RuI3 [R-3], sheet, 3 layers
functional: r²SCAN+rVV10+SOC
WF: 5.47 eV

ScHfIrCo(110) [F4̄3m, #216], 6.7 Å thick film
functional: DFT-PBEsol
WF: 4.15 eV

Hf2Ta3 [C2/m], (001) surface, 14.5 Å film
functional: hybrid DFT (HSE06)
WF: 3.33 eV

Ca, thin (0001)-oriented layer, thickness ≈ 13 Å, Sr substituted for the outermost Ca
functional: HISS+SOC
WF: 3.09 eV